With HSE06, we obtain for Lu2Si2Zn (space group Immm) a calculated electronic band gap of 0.00 eV.
Calculations on InLa2O2 (space group I4/mmm) (ε_biax = -0.8% in the (001) plane) with r2SCAN+SOC yield a calculated electronic band gap of 0.00 eV.
With RS-DDH, we obtain for Fr2H6Ti (space group P-3m1) a calculated electronic band gap of 3.80 eV.
Calculations on Y4CuZn (space group P4/mmm) (on the lattice of Y4AgZn) with vdW-DF-C09 yield a calculated electronic band gap of 0.00 eV.
Calculations on GaInN2Y4 (space group P-6m2) with PBEsol yield a calculated electronic band gap of 0.00 eV.
With HSEsol, we obtain for Pt3Rh (space group Pmmn) a calculated electronic band gap of 0.00 eV.
With HISS, we obtain for CoSn4 (space group P4/nbm) (ε_biax = +0.5% in the (001) plane) a calculated electronic band gap of 0.00 eV.
Calculations on Co2Pd3 (space group Cmmm) with HSE06 yield a calculated electronic band gap of 0.00 eV.
With r2SCAN, we obtain for Cd2K2SSeTe (space group Cm) (ε_biax = -1.5% in the (001) plane) a calculated electronic band gap of 1.77 eV.
With LDA, we obtain for C10H16N2Se2 (space group P-1) (under 1 GPa pressure) a calculated electronic band gap of 2.42 eV.
Calculations on Mn2O6SnZn (space group R3) (FM spin arrangement) with LC-ωPBE yield a calculated electronic band gap of 6.05 eV.
With HSE12s+SOC, we obtain for AlGePt2Sr (space group P4/nmm) a calculated electronic band gap of 0.00 eV.